Simulation summary

crystal & space group & case & method & remark & binding energy for single-Br insertion [eV] \\
\hline
Co9Si4B2 & I-42m, tetragonal & bromine at an interstitial site & r2SCAN & with the framework broken & -5.24 \\